DFT results

[SevenNet-0 (machine-learned potential)] ZrAl2SrO6 [No. 123]: B0 = 201 GPa
[N12] CuBa2LiO4 [No. 123] (remark: without LO-TO splitting): ω_max(Γ) = 527 cm^-1
[r2SCAN] Au3Ag2MgSc [No. 5]: density of states within about 0.2 eV of the Fermi energy = 0.419 states/eV per atom, isotropic shear modulus μ (Hill approximation) = 26.13 GPa, E_Hill = 72.56 GPa, ν (Hill average) = 0.389, polycrystalline P-wave velocity = 3.565 km s⁻¹, aggregate shear-wave velocity VS = 1.523 km s⁻¹
[PBEsol] VTaGe [No. 74] (remark: without LO-TO splitting): ω_max(Γ) = 420 cm^-1
[AM05] ScGa3N4 [P-43m]: mean atomic volume = 12.1 Å³/atom
[r2SCAN] TaTiRuO6 [No. 102], (001) plane strained biaxially by -0.5%: lattice parameter a = 4.699 angstrom, c-axis length = 8.956 angstrom, density = 7.152 g/cc, mean nearest-neighbor separation = 1.968 angstrom, shortest Ta–neighbor distance in the first coordination shell = 1.967 angstrom, largest Ta–ligand distance in the first coordination shell = 2.016 angstrom
[OFR2] Al7Ti [No. 225], (001) plane strained biaxially by -1%: mean atomic volume = 15.6 Å³/atom
[MACE-MPA-0 (machine-learned potential)] Ga4Hf5 [No. 193]: isotropic shear modulus μ (Hill approximation) = 58.13 GPa, E_Hill = 148.4 GPa, C11 = 203.0 GPa, C12 = 87.74 GPa, C13 = 56.29 GPa, C33 = 194.2 GPa
[MACE-MPA-0 (machine-learned potential)] InSnBi [Pnma], +1.5% biaxial strain in the (010) plane: mean atomic volume = 30.6 Å³/atom
[LDA] AlPd3Mn2 [No. 99], ferromagnetic order (remark: doubtful: it includes the strain energy of another functional's geometry): ΔHf = -0.17 eV per atom
[HSE06+D3] C10H10O2S2 [No. 15], (010) biaxial strain, ε∥ = +1.5%, ε⊥ = 0 (remark: doubtful): hole conductivity effective mass (directional harmonic mean) = 3.933 m0
[GW (G0W0 from r2SCAN)] CaPdO3 [P63mc], on the lattice of CaNiO3: calculated minimum direct band gap = 3.193 eV
[r2SCAN] MoWP2As2 [No. 8]: calculated bandgap = 0.00 eV
[PET-MAD-S 1.6 (machine-learned potential)] Pb3Te2Br2 [No. 12], (001) plane strained biaxially by -0.75%: mean atomic volume = 38.3 Å³/atom
[r2SCAN50] LaCmBr3Cl3 [No. 174]: calculated bandgap = 7.67 eV
[r2SCAN+D3(BJ)] Sb2S7 [No. 2], (001) plane strained biaxially by -1%: mean atomic volume = 25.9 Å³/atom